With r²SCANh, we obtain for Ti$_3$GeO$_8$ (space group C222, no. 21) a volume of 11.1 Å³/atom.